Computed values

DFT-PBEsol gives YScIn₂N₄ (C2/m, No. 12) (+1.2% biaxial strain in the (001) plane) a static k value of 56.9.
DFT (LDA) predicts that Ca2WSeO8 (I-4) (remark: doubtful) has a harmonic average of the effective mass of holes over crystal directions of 3.135 m₀.